DFT results

When Sc3Ga5O12 [Ia-3d] is calculated with DFT (r2SCAN), the electron density-of-states effective mass is 0.77 m_e, the density of states effective mass of holes mdh is 8.25 m_e, the minimum interband spacing to the next-higher band over near-edge electron states is 0.16 eV, the m*e along the lightest axis is 0.89 m_e, the largest principal value of the conduction-band effective mass tensor is 0.89 m_e and the energy separation between the CBM and the opposite-spin conduction band edge is 0.00 eV.

When PbB2Se4 [Pmna] is calculated with a calculation of effective masses (r2SCAN on HSE06's structure, without spin-orbit coupling), the electron density-of-states effective mass is 0.47 m_e, the density of states effective mass of holes mdh is 4.76 m_e, the average hole effective mass is 0.73 m_e, the minimum interband spacing to the next-higher band over near-edge electron states is 0.94 eV, the m*e along the lightest axis is 0.25 m_e and the largest principal value of the conduction-band effective mass tensor is 0.41 m_e.

We ran r2SCAN+rVV10 on Li2ZrCl6 [#162] and found that its electron density-of-states effective mass is 14.27 m_e, its density of states effective mass of holes mdh is 3.73 m_e, its minimum interband spacing to the next-higher band over near-edge electron states is 0.01 eV, its m*e along the lightest axis is 3.74 m_e, its largest principal value of the conduction-band effective mass tensor is 15.27 m_e and its energy separation between the CBM and the opposite-spin conduction band edge is 0.00 eV.

When low-temperature GeS2 [#43] is calculated with r2SCAN+rVV10, the electron density-of-states effective mass is 3.66 m_e, the density of states effective mass of holes mdh is 9.38 m_e, the minimum interband spacing to the next-higher band over near-edge electron states is 0.06 eV, the m*e along the lightest axis is 1.56 m_e, the largest principal value of the conduction-band effective mass tensor is 2.54 m_e and the energy separation between the CBM and the opposite-spin conduction band edge is 0.00 eV.